Computed values

1. fluorinated wurtzite ZnO(10-10), with 11.9 F per nm², reaction Zn* + F* + H2O(g) → Zn(OH)* + HF(g) at a top Zn atom (originally bonded to 4 F and 1 O), 1.34 nm² cell: ωB97M-V//r²SCAN+rVV10 (remark: not checked against measurements; the surface is metastable, as it has a lower form) reaction energy of the ligand's uptake -0.02 eV
2. ZrO2:Sr (Pca2₁, 3.12% cation-site substitution, 1.56% of O sites vacant for charge balance), (111) film at +3% biaxial strain, one quasi-random Zr31SrO63 cell, uniform polarization reversal with the polar and spacer layers swapping roles: r2SCAN (remark: not checked against measurements) polarization reversal barrier 14.6 meV per formula unit, energy difference between the reversed and initial states at fixed dopant positions 8.1 meV per formula unit, spontaneous polarization Ps (half the switched charge along c) 35.9 μC/cm²
3. amorphous InGaZnO4 of low density (5.24 g/cm³), O atom (bonded to 1 In and 3 Zn; 2.67 Å from the defect) at an O vacancy (charge +2; the missing O was bonded to 3 In and 1 Zn; nearest metals In at 2.4 Å, In at 2.6 Å, Zn at 2.8 Å, In at 3.2 Å and Zn at 3.3 Å): HSE06 on r²SCAN geometries (remark: such values missed their lab check; a learned potential made the glass; includes a lasting rearrangement of the glass) ¹⁷O NMR quadrupolar coupling parameter C_Q -2.61 MHz
4. acid dissociation [Fe(C4H5O6)(H2O)4]²⁺ ⇌ [Fe(C4H4O6)(H2O)4]⁺ + H⁺ in water, ligand, in any protonation state: L-tartrate: r²SCAN-D4/SMD//B3LYP-D4 with 12 explicit outer waters (remark: the same calculation in ωB97M-V/SMD missed its lab check; the method's mean absolute error on like measurements is 2.6 log units) negative base-10 logarithm of the acid dissociation constant at 25 °C -0.5